Simulation summary

Sc3Ir2Zn (P4/mmm), neutral Ir-on-Zn antisite, 24-atom cell by HSE -> average DOS within approximately ±0.4 eV of the Fermi level 0.269 states/eV per atom
Co2Al5 (P63/mmc), Ru substituting for Co (12-fold site), 1 in 8 by revTPSS -> average DOS within approximately ±0.4 eV of the Fermi level 0.353 states/eV per atom
Pt5Ag3 (Cmmm) by LAK -> average DOS within approximately ±0.4 eV of the Fermi level 0.732 states/eV per atom
Ti8In2N4SeS (Imm2) by GGA-PBEsol -> average DOS within approximately ±0.4 eV of the Fermi level 0.507 states/eV per atom, alloy formation enthalpy from the P-6m2 parent compounds Ti4InN2S and Ti4InN2Se 5.676 meV per atom
Y2Pd6P3 (P31m, #157), point defect As_P, 1/9 substitution by r²SCAN -> average DOS within approximately ±0.4 eV of the Fermi level 0.413 states/eV per atom
Sc4InS2 (Cmcm, #63), neutral point defect V_Sc (10-fold site), 28-atom simulation cell by r²SCAN -> average DOS within approximately ±0.4 eV of the Fermi level 0.635 states/eV per atom
YCu3O4 (Pm-3n, #223) by HSE -> average DOS within approximately ±0.4 eV of the Fermi level 0.294 states/eV per atom
Sc6ZrS8 (Fm-3m, #225), point defect Cl_S (6-fold site), 1/32 substitution by GGA-PBEsol -> average DOS within approximately ±0.4 eV of the Fermi level 0.492 states/eV per atom
BaAg4As2 (P4_2/mnm, #136) by r²SCAN -> average DOS within approximately ±0.4 eV of the Fermi level 0.207 states/eV per atom
Mo9NiSi6 (C2), neutral Si vacancy (next to 9 Mo and 1 Ni), 32-atom cell by HSE -> average DOS within approximately ±0.4 eV of the Fermi level 0.448 states/eV per atom
Mg3Y3PdAuCu (P3, #143), neutral point defect Y_Mg, 27-atom simulation cell by SG4 -> average DOS within approximately ±0.4 eV of the Fermi level 0.781 states/eV per atom
ordered W0.75Mo0.25C (P-6m2, #187), neutral point defect V_Mo, 32-atom simulation cell by HISS -> average DOS within approximately ±0.4 eV of the Fermi level 0.141 states/eV per atom
CaZn4Ge3 (P4/mmm, #123), neutral point defect O_i, 32-atom simulation cell by BEEF-vdW (remark: doubtful) -> average DOS within approximately ±0.4 eV of the Fermi level 0.201 states/eV per atom
CoPtGe4 (R-3m, #166), point defect Ni_Pt, 1/4 substitution by r²SCAN -> average DOS within approximately ±0.4 eV of the Fermi level 0.297 states/eV per atom
Sc4CSeS2 (I4/mmm, #139) by GGA-PBEsol -> average DOS within approximately ±0.4 eV of the Fermi level 0.351 states/eV per atom, isotropic shear modulus μ (Hill approximation) 75.26 GPa, Hill-averaged Young's modulus 183.7 GPa, elastic constant C11 267.6 GPa, elastic constant C12 31.91 GPa, elastic constant C13 36.37 GPa
AuIn2 (Fm-3m), Hf substituting for In, 12.5% Hf by LDA (VWN) -> average DOS within approximately ±0.4 eV of the Fermi level 0.425 states/eV per atom